compound	symmetry	system	theory	remark	result
Al5Ni2Ti	-	thin (100)-oriented layer, ca. 8 Å thick, in the ordered crystal's own setting, outermost Al sites occupied by Si	PBEsol	-	average nearest-neighbor distance 2.453 Å; height difference Δz between the highest and lowest atoms 6.029 Å; nearest-neighbor distance between a substituted site and the rest of the film 2.350 Å
BSe2Ta2	-	Te dopant on a Se site (TeSe) in a sheet, substitution level 1/14	r2SCAN+D3(BJ)-ATM	doubtful	work function φ 5.28 eV
Hf5Sb3	Fmmm	neutral Sb-on-Hf antisite (4-fold site), 32-atom cell	r2SCAN	-	DOS within ~0.4 eV of EF 0.425 states/eV per atom
Pb8Se5Sn2Te5	P1	S dopant on a Te site (STe) (site 2 of 5), substitution level 1/10	PET-MAD-S 1.6 (machine-learned potential)	-	substitution energy -0.15 eV
Ag2GaSnSr	Imm2	neutral Sr vacancy (VSr), 25 atoms/cell	HSE06	-	DOS within ~0.4 eV of EF 0.327 states/eV per atom
EuHCl	P4/nmm	-	M06-SX	-	computed largest energy gap near the Fermi level 2.365 eV; computed HOMO-LUMO gap 2.365 eV; maximum spin magnetic moment on a single atom 6.792 μ_B
(0001) AmCl3 surface	P63/m	4.1 Å slab	LDA+U	doubtful: the result may have an error that comes from the set-up or the analysis	maximum spin magnetic moment on a single atom 5.685 μ_B
N2VZr2	C2/m	-	LDA	doubtful: it includes the strain energy of another functional's geometry	formation energy per atom -1.88 eV atom⁻¹
AsBe3Cd12Se14	I-4	-	HSE12	-	computed largest energy gap near the Fermi level 1.203 eV; computed HOMO-LUMO gap 0.465 eV; maximum spin magnetic moment on a single atom 0.382 μ_B
CdF6MgRb2	P4/mmm	neutral Cd vacancy (VCd), vs. pure elements, 40 atoms/cell	LDA	doubtful: it includes the strain energy of another functional's geometry	formation energy 7.82 eV
(001) RbSe2Ti surface	C2/c	8.3 Å slab	HSE06	-	EA 3.49 eV
(11-20) CdPb2SnTe4 surface	R3m	8.9 Å slab	r2SCAN	-	EA 3.90 eV
(10-11) Co5Ru2 surface	R-3m	11.0 Å slab	PBEsol	-	computed band gap Eg 0.00 eV
CdRaSb2Sr	Cmc21	-	PET-MAD-S 1.6 (machine-learned potential)	-	volume per atom 36.9 Å³/atom
Sc2V3O8	C2/m	(100) surface, 14.9 Å film	MACE-MPA-0 (machine-learned potential)	-	surface formation energy 1.17 J/m²
AlIrSc2	Fm-3m	Hf dopant on a Sc site (HfSc), substitution level 1/16	PBEsol	-	substitution energy 0.36 eV
(010) CdCu2In2Se5 surface	Cm	4.1 Å slab	r2SCAN	-	average nearest-neighbor distance 2.416 Å; film thickness measured between the outermost atomic centers 3.233 Å; shortest interatomic distance d_min 2.353 Å
(110) HfMgPdZr surface	P4mm	13.8 Å slab	PBEsol	-	computed band gap Eg 0.00 eV
Hf2Si	-	thin (100)-oriented layer, thickness t ≈ 10 Å	LDA	-	computed band gap Eg 0.00 eV
PdScY	P31m	neutral Pd vacancy (VPd) (9-fold site), 27 atoms/cell	LDA	-	DOS within ~0.4 eV of EF 1.185 states/eV per atom
Cr3Mo4	I4/mmm	Sb dopant on a Cr site (SbCr) (8-fold site), substitution level 1/15	PET-OMat-S (machine-learned potential)	-	substitution energy 1.38 eV
fluorite-type PtSn2	-	Pb dopant on a Sn site (PbSn), substitution level 1/16	OFR2	doubtful: it includes the strain energy of another functional's geometry	substitution energy 0.36 eV
Sn4TaTi	I4/mcm	vanadium dopant on a Ta site, substitution level 1/4	PET-OMAD-S (machine-learned potential)	-	substitution energy -0.09 eV
HfS9SeSn4	Cm	two-dimensional (2D) nanosheet, 1-layer-thick film	r2SCAN+D3(BJ)	-	E_vac − E_VBM 6.51 eV